With HSE03+SOC, we obtain for SnSTe (P3m1) a DOS within ~0.2 eV of EF of 0.177 states/eV per atom and a Fermi-surface average of vF of 3.953 10⁵ m/s.

Calculations on Cu4CdHgSn2Te8 (Amm2) with r2SCAN yield a ΔEf of -0.23 eV per atom.

Calculations on IrRuNi4Al6 (I4mm) with r2SCAN yield a ΔEf of -0.75 eV per atom.

With r2SCAN, we obtain for PbZn4Te5 (I-4m2) a cell volume per atom of 31.7 Å3/atom.

Calculations on YScRh2Te2 (P-4m2) with evGW@r2SCAN yield a theoretical energy gap of 0.59 eV.

With LDA, we obtain for Y2Ag2MgGa2 (P1) (ordered P1 structure) (remark: doubtful: it includes the strain energy of another functional's geometry) a relative energy vs. C2/m ordering of 40.21 meV/atom.

With GW (G₀W₀@HSE06), we obtain for PtC2O4 (P21/c) a theoretical energy gap of 4.22 eV.

With AM05, we obtain for W4GaGeC2 (P-6m2) a ΔEf of 0.06 eV per atom.